Calculated properties

Crystal, Space group, Functional, Remark, Result
AgCo2CuO4, #187, HSE06, doubtful, hole effective mass (harmonic mean over directions) 7.203 mₑ
Ge3HfO12Sr4, #2, r2SCAN, doubtful, hole effective mass (harmonic mean over directions) 1.214 mₑ
Mg2STe4Zn3, #160, PBEsol, -, hole effective mass (harmonic mean over directions) 0.268 mₑ
LiNa3Se4Sr2, #8, r2SCAN+rVV10, -, hole effective mass (harmonic mean over directions) 0.713 mₑ; mixing enthalpy with respect to P-3m1 Li2SrSe2 and P-3m1 Na2SrSe2 15.14 meV/atom
PbS2Se2Sn2Zn, #8, LDA, -, hole effective mass (harmonic mean over directions) 0.237 mₑ; mixing enthalpy with respect to Cm PbSn2ZnS4 and Cm PbSn2ZnSe4 7.587 meV/atom
AsRhTi, #216, r2SCAN, -, hole effective mass (harmonic mean over directions) 0.545 mₑ
Cd4SSeTe2, #38, PBEsol, -, hole effective mass (harmonic mean over directions) 0.134 mₑ; G_VRH 14.76 GPa; VRH-averaged elastic modulus E 40.14 GPa; frequency of the highest optical mode at Γ in the computed cell 244.1 1/cm; VRH Poisson's ratio 0.360; longitudinal acoustic velocity (polycrystalline average) 3.462 km/s
Sr3PbO4, I4mm, rVV10, -, hole effective mass (harmonic mean over directions) 0.477 mₑ; frequency of the highest optical mode at Γ in the computed cell 421.8 1/cm
P2S3, Pnma, LDA, -, hole effective mass (harmonic mean over directions) 0.604 mₑ
K3InCl6, R-3, PBEsol, doubtful, hole effective mass (harmonic mean over directions) 5.094 mₑ
Br2ClCs3, #164, PBEsol+SOC, doubtful, hole effective mass (harmonic mean over directions) 1.815 mₑ
Ba2In2O5, P4/mmm, r2SCAN, doubtful, hole effective mass (harmonic mean over directions) 0.846 mₑ
Ga2Se5, I4/m, r2SCAN+D3(BJ)-ATM, doubtful, hole effective mass (harmonic mean over directions) 0.610 mₑ
AsMg4N6P, #8, LDA, -, hole effective mass (harmonic mean over directions) 1.311 mₑ; mixing enthalpy with respect to Cmc21 Mg2PN3 and Cmc21 Mg2AsN3 7.163 meV/atom
ZnY2GeO6, R-3, PBEsol, doubtful, hole effective mass (harmonic mean over directions) 1.708 mₑ
P2Se, P21/m, rSCAN, doubtful: the gap is so narrow that the bands may be inverted, hole effective mass (harmonic mean over directions) 0.389 mₑ
C5HfSi4, #156, r2SCAN, -, hole effective mass (harmonic mean over directions) 0.676 mₑ
CdS2TeZn2, #44, BEEF-vdW, -, hole effective mass (harmonic mean over directions) 0.549 mₑ
CaTlSeI, R3m, AK13, -, hole effective mass (harmonic mean over directions) 0.620 mₑ
KORb, #216, LAK, doubtful, hole effective mass (harmonic mean over directions) 3.748 mₑ
As2BaO11V2, #166, PBEsol, doubtful, hole effective mass (harmonic mean over directions) 1.555 mₑ
Na3P2SbSr3, #189, PBEsol, -, hole effective mass (harmonic mean over directions) 0.353 mₑ; G_VRH 28.08 GPa; VRH-averaged elastic modulus E 67.22 GPa; C11 68.98 GPa; C12 16.70 GPa
Mg3ZnS2Te2, Pmm2, rSCAN, doubtful, hole effective mass (harmonic mean over directions) 0.753 mₑ
Cu2LaLuO2Se2, #99, PBEsol, -, hole effective mass (harmonic mean over directions) 0.490 mₑ; G_VRH 31.93 GPa; VRH-averaged elastic modulus E 85.63 GPa; C11 182.5 GPa; C12 54.26 GPa